Computed values

Compound; Symmetry; Case; Theory; E_form [eV/atom]
NiCu₇ intermetallic; Fm3̄m, cubic; -; r2SCAN meta-GGA; 0.0
NiZnP₂ (nickel zinc phosphide); P3̄m1, trigonal; -; r2SCAN meta-GGA; -0.2
ZrV₂O₅ (zirconium vanadium oxide); Cmcm, orthorhombic; -; HSE06 hybrid DFT; -3.1
YCo₃Ti₂N₄ (yttrium cobalt titanium nitride); P2/m, monoclinic; -; r2SCAN meta-GGA; -1.0
Cr₆Ca₁₀BO₂₆; P1̄, triclinic; -; r2SCAN meta-GGA; -2.7
InAl2TiO6; R-3; -; r2SCAN+U; -2.9
ordered Sr₀.₅Ca₀.₅O; Fd3̄m, cubic; -; r2SCAN meta-GGA; -3.1
Cu₂Fe₂WS₅ (copper iron tungsten sulfide); Cmcm, orthorhombic; -; r2SCAN+rVV10; -0.4
Co₈Mg₃LiCsSi₁₆O₄₀F₈; C2/m, monoclinic; -; r2SCAN+U+rVV10; -2.8
SrCa2BiN3; Cmmm; -; r2SCAN meta-GGA; -0.7
Ti4CO2; Cmmm; -; r2SCAN+rVV10; -2.0
LaVMn₂ intermetallic; P3, trigonal; -; r2SCAN meta-GGA; -0.1
PdGa2O3; P3; -; r2SCAN meta-GGA; -1.7
ordered ZnZr₀.₅Ti₀.₅Te₃; Pm, monoclinic; ISPIN = 1; r2SCAN+rVV10; -0.7
pyrochlore In₂Mn₂O₇; -; -; r2SCAN meta-GGA; -2.0
Mo₄N₃ (molybdenum nitride); Imm2, orthorhombic; -; r2SCAN+rVV10; -0.3